formula, space group, system, method, remark, result
GeSi3, Cm, "neutral Si vacancy (site 1 of 9), 36-atom cell", vdW-DF-cx, doubtful, total magnetization of the cell 0.458 μB; largest atomic spin magnetic moment 0.097 μB
GaAl5N6, P31m, "O substituting for N (site 3 of 3), 16.7% O", r2SCAN, doubtful, total magnetization of the cell 0.352 μB; largest atomic spin magnetic moment 0.018 μB
ordered Zr0.5Ti0.5S2, Pmmn, "vanadium replacing Ti, 1 in 4", HSEsol, -, total magnetization of the cell 1 μB; largest atomic spin magnetic moment 1.007 μB
MgCdZnO3, P3m1, "neutral Cd vacancy (site 1 of 2), 36-atom cell", PBEsol, "doubtful: the moment doesn't fit the electron count, so bands are partly filled on this k-mesh", total magnetization of the cell 1.837 μB; largest atomic spin magnetic moment 0.438 μB
zinc metagermanate ilmenite, -, "Ga(Ge), 1 in 8", PBEsol+D3, -, total magnetization of the cell 0.999 μB; largest atomic spin magnetic moment 0.085 μB
alpha-GeTe, R3m, "neutral Ge-on-Te antisite, 32-atom cell", PBEsol, doubtful, total magnetization of the cell 0.043 μB
ordered Al1.5Ga0.5O3, Cm, "Cd(Al) (site 3 of 3), 1 in 12", r2SCAN, -, total magnetization of the cell 1 μB; largest atomic spin magnetic moment 0.379 μB
InAl3O6, Cm, "neutral Al vacancy (site 1 of 3), 30-atom cell", RPBE, -, total magnetization of the cell 3 μB; largest atomic spin magnetic moment 0.679 μB